1. rock-salt ScSe [Fm-3m], Cl substituting for Se, 1 in 16: r2SCAN+SOC substitution energy 1.08 eV
2. MoN [#194], lead dopant on a molybdenum site (site 2 of 2), site fraction 1/16: MACE-MPA-0 (machine-learned potential) substitution energy 6.27 eV
3. MgIrO4 [#30], sulfur dopant on an oxygen site (next to 2 Ir and 1 Mg), site fraction 1/16: GAM (remark: doubtful: it includes the strain energy of another functional's geometry) substitution energy 1.47 eV
4. Cu3SbSe4 [#121], molybdenum dopant on an antimony site, site fraction 1/4: BEEF-vdW substitution energy 0.03 eV
5. Mg2CdZn2O5 [#44], manganese dopant on a zinc site (site 1 of 2), site fraction 1/10: DFT (PBEsol) substitution energy 0.43 eV
6. Sc3Rh2In4 [#174], cadmium dopant on an indium site (12-fold site), site fraction 1/12: optB86b-vdW (remark: doubtful: it includes the strain energy of another functional's geometry) substitution energy 0.53 eV
7. La2MnPt4Si3 [#115], cobalt dopant on a manganese site, site fraction 1/4: DFT (PBEsol) (remark: not the ground state) substitution energy 0.05 eV
8. Ag2HgGeS3Se [Cm], In substituting for Hg, 1 in 4: HSE06 hybrid DFT (remark: doubtful) substitution energy -0.05 eV